Calculated properties

Q: What does HSE06 give for rhombohedral AlO3Y (R-3c)?
A: The computed band gap is 6.75 eV.

Q: What does HSE06 give for tetragonal Au2O8Sr5 (I4/mmm)?
A: The computed band gap is 2.98 eV.

Q: What does HSE06 give for trigonal Mo2O8Te (P-3m1)?
A: The computed band gap is 3.45 eV.

In the lab, HgO (montroydite, Pnma) shows a band gap of 1.9 eV.
Task: estimate the optB86b-vdW result for hexagonal HgO (P63mc).
Answer: computed band gap 0.00 eV

Q: What does r2SCAN+rVV10 give for tetragonal AgAuCl4 (I4/mcm)?
A: The computed band gap is 0.97 eV.

Task: estimate the HSE06 result for LiOH (P4/nmm).
Answer: computed band gap 6.11 eV

Task: estimate the optB86b-vdW result for CaBi2Te4 (R-3m).
Answer: computed band gap 0.68 eV

Task: estimate the HSE06 result for triclinic O7P2Te (P-1).
Answer: computed band gap 5.58 eV

Q: What does HSE06 give for orthorhombic HfN2O3Ti2 (Cmcm)?
A: The computed band gap is 2.83 eV.

Q: What does an optimally tuned hybrid with spin-orbit coupling give for tetragonal AsFSrZn (P4/nmm)?
A: The computed band gap is 1.68 eV.

Q: What does evGW0 give for hexagonal AlGeK (P-6m2)?
A: The computed band gap is 0.78 eV.

Q: What does DD-RSH-CAM with spin-orbit coupling give for trigonal CuPS3Zn4 (P3m1)?
A: The computed band gap is 1.07 eV.